First-principles data

According to PBEsol, NbW2Mo4 in C2/m (uniaxial [001] strain of +1.6%) has a computed band gap Eg of 0.00 eV.